First-principles data

At the DFT-r2SCAN level, Li5ScPd6 in Cmmm shows a DOS at EF of 0.21 per eV per atom. According to DFT-r2SCAN, lanthanum platinum silicide (La₂Pt₂Si) in Immm, No. 71 has a wavelength at the reflectance minimum of 390 nm and a reflectivity at the dip of 40 %. According to DFT-r2SCAN, the Sc-Zr-Ni compound ScZrNi₁₀ in Pmmm, No. 47 has a net spin moment of 0.29 μB per atom. According to DFT-r2SCAN, strontium zinc aluminum germanide (Sr₂Zn₃Al₄Ge) in P-4m2, No. 115 has a ρ of 4.42 g/cm^3.